First-principles data

With r2SCAN ΔSCF, we obtain for Mg on Ga's site next to interstitial Ga in beta-Ga2O3 (space group C2/m) (charge 0, on the Ga site with 6 O at 1.94 to 2.08 Å, atom: O with 3 Ga at 1.91 to 1.93 Å and 1 Mg at 2.23 Å, 2.2 Å from the defect) (remark: such values missed their lab check) an O 1s core-level shift relative to the same site in the perfect crystal of -0.85 eV, an O 1s BE shift referenced to the mean over O sites in the pristine host of -0.74 eV, an O 1s initial-state CLS vs. the equivalent site in defect-free bulk of -0.73 eV and a core-hole screening component of the oxygen 1s XPS chemical shift vs. the same crystallographic site in the defect-free crystal of -0.12 eV.
Calculations on an Al atom (bonded to O and 2 C, and to O of the surface) of intact adsorbed AlMe2(OiPr) on α-cristobalite SiO₂(101) slab with a surface F density of 4.9 atoms/nm² (surface coverage 0.61 nm⁻²) with r2SCAN on r2SCAN+rVV10 geometries yield a ground-state Bader charge of Al of 2.34 e, a net Bader charge of the core-ionized aluminum atom, core-hole charge included of 2.53 e and an adsorbate's uptake of Bader electrons in response to core ionisation (overstates the charge transfer) of 0.15.
Calculations on the yttrium-magnesium pair (YHf–MgHf) in ordered Hf₀.₅Zr₀.₅O₂ (space group Pc) (polar orthorhombic phase, Hf and Zr in alternate (001) planes, charge 0, spin 1/2, about C1 symmetry, nucleus: Mg with 6 O at 1.98 to 2.32 Å, part of the defect, 3.04 Å from the atom with the most spin) with r2SCAN on HSE06 geometries (remark: a lower, rearranged state exists) yield a CQ(²⁵Mg) of 9.52 MHz and a local spin population from Voronoi analysis of 0.000 electrons.
Calculations on an ordered monolayer of the phosphonic acid C11H23O3P (R-PO(OH)2 → RPO3H* + ½ H2, R = undec-10-enyl) on uncoated NiAl(110) substrate (2-molecule cell, 3.46 molecules/nm²) with rev-vdW-DF2 (remark: this kind of calculation missed its lab check; such tilts were far too large) yield a mean θ_tilt (tail axis to surface normal) of 50 degrees.
With LAK on r2SCAN geometries, we obtain for an O atom (bonded to 1 In and 3 Zn at 1.97 to 2.24 Å) in amorphous In-Ga-Zn oxide (In:Ga:Zn = 5:1:3) (defect-free, quenched sample 5) (remark: such values missed their lab check; a learned potential made the glass) a ¹⁷O C_Q of 2.51 MHz.
Calculations on the silicon-magnesium pair (SiIn–MgIn) in In1 P1 (charge 0, Cs symmetry, local vibrational mode: the highest of 12 found about its light atoms, mainly a stretch of P-Si) with RPBE at r2SCAN's lattice (remark: further local modes may be missing) yield a harmonic mode frequency ω (64-site supercell, Brillouin zone sampled at one point) of 430 cm^-1.
With r2SCAN+rVV10//rev-vdW-DF2, we obtain for cyclo[CH(SiH₃)CHCHCHCH]* on Mo/Si-terminated MoSi₂ (110) (tetragonal phase) (remark: the same calculation in rev-vdW-DF2 missed its lab check on binding energies; some starts fell apart, so it may be short-lived) a harmonic-oscillator adsorption free energy at 10 Pa, 200 °C of -1.13 eV, a harmonic-oscillator adsorption free energy at 10 Pa, 300 °C of -0.81 eV and a harmonic-oscillator adsorption free energy at 10 Pa, 400 °C of -0.50 eV.
Calculations on the vacancy-silicon pair (VO–SiHf) in monoclinic HfO₂ (3-fold Hf-coordinated O site, mean distance 2.08 Å, total magnetic moment 1 μB for q = +1 and 0 μB for q = 0, metastable configuration for q = +1) with r2SCAN + one-dimensional multiphonon theory with HSE06 coupling (remark: one charge is never the lowest (negative U); near or past the s-wave limit, so it only shows fast capture; depends on where the coupling is taken; such values missed their lab check badly, and real capture can be far faster) yield a σn (direct multiphonon, 300 K, q = +1) of 7.9e-14 cm².
With rev-vdW-DF2, we obtain for the reaction 2 Ni(dmap)2(g) + 7 Al(CH3CH(CH2)CH3)3(g) → Ni2Al3(s) + 4 Al(CH3CH(CH2)CH3)2(dmap)(g) + 13 CH3C(CH2)CH3(g) + 13/2 H2(g) (dmap: 1-dimethylamino-2-propoxide) (remark: this method missed its lab check, putting depositions too far uphill) a reaction energy (electronic) of -2.24 eV, a Gibbs reaction energy at 200 °C, all gases at 1 bar each of -13.97 eV, a Gibbs reaction energy at 300 °C, all gases at 1 bar each of -16.04 eV and a Gibbs reaction energy at 400 °C, all gases at 1 bar each of -18.12 eV.
With DD-r2SCAN, we obtain for As on Ge's site next to Sb on Ge's site in rutile GeO2 (space group P42/mnm) (in its lowest form at each charge) (remark: the pair may not be bound; not checked against measurements) a lowest principal value of the elastic dipole tensor for q = +2, EF = E_VBM (positive = expansive) of 7.3 eV, a P2 (principal elastic dipole components ordered P1 ≤ P2 ≤ P3, positive = expansive), q = +2, EF = E_VBM of 12.9 eV and an elastic dipole tensor, max. principal value (q = +2, EF at VBM, > 0 for expansion) of 12.9 eV.
With rev-vdW-DF2, we obtain for atomic O adsorbed on Si-terminated Mo3Si(110) precovered with 14.8 Si per nm² (1.35 nm² cell) (remark: this method missed its lab check on clean surfaces; the surface itself rearranges; the layer has a lower arrangement that the search missed) a reaction energy of formation from gaseous H₂O and gaseous H₂ of -1.64 eV and an adsorption energy relative to that on the clean surface (positive = destabilized) of -0.98 eV.
With r²SCAN, we obtain for an In atom (bonded to 6 O; 2.64 Å from the defect) at an O vacancy holding two H (charge +2; as one H on metal and a hydroxyl; the missing O was bonded to 1 In, 1 Ga and 1 Zn; nearest metals Zn at 1.9 Å, Ga at 2.1 Å, In at 2.9 Å, Ga at 3.3 Å and Ga at 3.3 Å) in amorphous In-Ga-Zn oxide (In:Ga:Zn = 1:2:1) (remark: not checked against measurements; a learned potential made the glass; without the cell's charged background, about 0.2 eV higher per unit of positive charge; with the core hole its sign may differ) an In 1s BE shift (initial state only) vs. mean In BE of the defect-free film of -0.15 eV and a ΔEB(In 1s, initial state) with respect to the same site in the defect-free cell of -0.25 eV.